When a surface Mo atom (bonded to 10 Mo, and to C and Al of the adsorbate; 0.1 Å above the adsorbate-free surface's top heavy atom; one of 3 alike) beside intact adsorbed AlMe3 on clean (110) surface of molybdenum (adsorption density 0.89 nm⁻²) is calculated with RPBE ΔSCF on r²SCAN+rVV10 geometries (remark: its lab check passed, but had no case like this; at best metastable, as a reacted form is lower), the EB(Mo 3d5/2) (EF = 0, calibrated to one experimental line) is 227.74 eV and the Mo 3d5/2 CLS relative to the substrate component is -0.16 eV.